{"compound": "NbS2Sn(10-10) surface", "space_group": "No. 194", "system": "outermost layer Nb, subsurface Sn2S4", "method": "DFT (r2SCAN)", "work function Φ [eV]": 4.07}